Formula & Case & Method & Remark & Lower bound on log10(r$_{uptake}$ on Cu(111) / r$_{uptake}$ on Ta$_2$O$_5$) at 150 °C & Lower bound on log10(r$_{uptake}$ on Cu(111) / r$_{uptake}$ on Ta$_2$O$_5$) at 250 °C & Lower bound on log10(r$_{uptake}$ on Cu(111) / r$_{uptake}$ on Ta$_2$O$_5$) at 350 °C & Upper limit of log10(R_Cu(111)/R_Ta$_2$O$_5$) for uptake at 150 °C & Upper limit of log10(R_Cu(111)/R_Ta$_2$O$_5$) for uptake at 250 °C & Upper limit of log10(R_Cu(111)/R_Ta$_2$O$_5$) for uptake at 350 °C \\
\hline
clean copper (111) versus OH-terminated amorphous Ta$_2$O$_5$ (4.7 OH/nm²) & initial uptake of methoxo(methyl)bis(methylcyclopentadienyl)hafnium with no inhibitor, precursor supplied at 10 Pa & transition-state theory on rev-vdW-DF2//r2SCAN+rVV10 (no better than guessing on published processes) & this method missed its lab check on sticking probabilities; first steps on ideal surfaces, not a film's selectivity; one patch of a glass that a learned potential made; the limits are for a further step that takes 1 s or no time; the slab has a lower form; this approach missed its lab check on selectivity; uptake on Cu(111) may be too high & -11.7 & -10.8 & -9.5 & -3.4 & -4.1 & -3.9 \\